DFT results

Crystal & Symmetry & Case & Method & Remark & Result \\
\hline
Co1 Mn1 Ni1 Pt1 & Pmmm & (100) in-plane biaxial strain of -0.75% & DFT-PBEsol & - & longest Pt–X distance (X = first-shell neighbor) 2.568 Å; εzz (z normal to the (100) plane) 0.744 % \\
Ge4 Ni2 Pd1 Pt1 & Pm & (001) in-plane biaxial strain of +1% & DFT-r2SCAN & - & longest Pt–X distance (X = first-shell neighbor) 2.923 Å; εzz (z normal to the (001) plane) -1.071 % \\
orthorhombic platinum monogermanide & - & +1% [010] uniaxial strain & DFT-PBE & - & longest Pt–X distance (X = first-shell neighbor) 3.037 Å; average strain perpendicular to the loading direction -0.360 % \\
Pt1 Si1 Zr1 & Pnma & (001) in-plane biaxial strain of -1.5% & DFT-PBEsol & - & longest Pt–X distance (X = first-shell neighbor) 2.514 Å; εzz (z normal to the (001) plane) 1.101 % \\
Ge1 Ni1 Pt1 Si1 & Pm & (010) in-plane biaxial strain of -1.5% & DFT-PBE & - & longest Pt–X distance (X = first-shell neighbor) 2.950 Å; εzz (z normal to the (010) plane) 1.834 % \\
MgHfFe2Pt2 & Imm2 & -1% biaxial strain in the (001) plane & DFT-PBE & - & longest Pt–X distance (X = first-shell neighbor) 3.134 Å; εzz (z normal to the (001) plane) 0.999 % \\
Ge1 Pd2 Pt2 Si3 & Pm & -3% [001] uniaxial strain & DFT-r2SCAN & - & longest Pt–X distance (X = first-shell neighbor) 3.054 Å; average strain perpendicular to the loading direction 1.116 % \\
PtNi3Ge2Si2 & Pm & +0.75% biaxial strain in the (001) plane & DFT-PBE & - & longest Pt–X distance (X = first-shell neighbor) 2.944 Å; εzz (z normal to the (001) plane) -0.730 % \\
Ge1 Ni2 Pt2 Si3 & Pm & -2% [100] uniaxial strain & DFT-PBEsol & - & longest Pt–X distance (X = first-shell neighbor) 2.871 Å; average strain perpendicular to the loading direction 0.704 % \\
Ge3 Pt7 Si5 Ti1 & Pm & +2.25% [100] uniaxial strain & DFT-PBEsol & doubtful & longest Pt–X distance (X = first-shell neighbor) 3.100 Å \\
PtPdCo2Si4 & Pm & -1% uniaxial strain along [010] & DFT-PBE & - & longest Pt–X distance (X = first-shell neighbor) 2.930 Å; average strain perpendicular to the loading direction 0.376 % \\
Pt7 Si4 & Imm2 & (100) in-plane biaxial strain of +1% & DFT-PBEsol & - & longest Pt–X distance (X = first-shell neighbor) 2.957 Å; εzz (z normal to the (100) plane) -1.499 % \\
Ge3 Pt4 Si1 & Pm & (001) in-plane biaxial strain of +2% & DFT-r2SCAN & - & longest Pt–X distance (X = first-shell neighbor) 3.083 Å; εzz (z normal to the (001) plane) -2.013 % \\
IrCo2Pt & C2/m & -1% biaxial strain in the (001) plane & DFT-PBEsol & - & longest Pt–X distance (X = first-shell neighbor) 2.660 Å; εzz (z normal to the (001) plane) 0.766 % \\
Fe2 Ni3 Pt3 & Pmm2 & (001) in-plane biaxial strain of +2.4% & DFT-PBEsol & - & longest Pt–X distance (X = first-shell neighbor) 2.754 Å; εzz (z normal to the (001) plane) -1.895 % \\
Ge1 Pt4 Si3 & Pm & +0.5% [010] uniaxial strain & DFT-PBEsol & - & longest Pt–X distance (X = first-shell neighbor) 2.979 Å; average strain perpendicular to the loading direction -0.197 % \\
Pt3PdSi4 & Pm & +0.75% biaxial strain in the (010) plane & DFT (LDA) & - & longest Pt–X distance (X = first-shell neighbor) 2.910 Å; εzz (z normal to the (010) plane) -0.960 % \\
Pt5NiGe3Si & Amm2 & - & DFT-PBEsol & - & longest Pt–X distance (X = first-shell neighbor) 2.979 Å \\
Fe3 Ni5 Pt4 & Pmmm & - & DFT-PBEsol & - & longest Pt–X distance (X = first-shell neighbor) 2.687 Å \\
Co3 Fe3 Pt2 & Pmmm & - & DFT-PBEsol & - & longest Pt–X distance (X = first-shell neighbor) 2.600 Å \\